ordered Cs0.5Rb0.5ScO2 (Pc) was studied in r²SCAN+rVV10, where its bulk elastic modulus equals 49 GPa. Within DFT (r2SCAN), the (1 0 5) surface of MgTi4C2N3 (Immm) is found to have a surface energy per unit area of 1.49 J/m^2. TlLaTe2 (R-3m) was studied in DFT (r2SCAN), where its calculated E_g equals 1.37 eV. Within hybrid DFT (HSE06), BaNb2O4 (P2_12_12_1) is found to have a calculated E_g of 1.45 eV. Within DFT (r2SCAN), LiPt8Cu15 (Fmmm) is found to have a magnetic moment per atom of 0.00 Bohr magnetons per atom. YSc2 (P6/mmm) was studied in DFT (r2SCAN), where its largest atomic magnetic moment equals 0.32 μ_B, its volume magnetization μ_0M equals 0.00 T, its modulus of the electron spin polarization P(E_F) equals 0.00 % and its energetic preference for ferromagnetism over the lowest-lying alternative ordering equals -23 meV per magnetic atom. Within DFT (r2SCAN), Fe3Co9Al4 (Pm-3m) is found to have a largest atomic magnetic moment of 3.00 μ_B, a volume magnetization μ_0M of 1.34 T, a modulus of the electron spin polarization P(E_F) of 82 % and an energetic preference for ferromagnetism over the lowest-lying alternative ordering of 146 meV per magnetic atom. Within DFT (r2SCAN), a neutral v_Mn center in MnRh2Ga3 (P-3m1) is found to have a net magnetic moment of the vacancy supercell relative to the pristine supercell of 4.19 μ_B. The (010) surface of Ca2ZrO4 (Pmc21) was studied in DFT (r2SCAN), where its ionization energy equals 6.01 eV. The (001) surface of Co2Rh (Cmcm) was studied in DFT (r2SCAN), where its WF equals 4.87 eV. CaPbI4 (C2/m) was studied in r²SCAN+rVV10, where its modulus of elasticity in shear equals 8 GPa and its Young modulus equals 19 GPa. Within DFT (r2SCAN), Ta4Au4C3 (R-3m) is found to have a heat of formation of -0.45 eV per atom.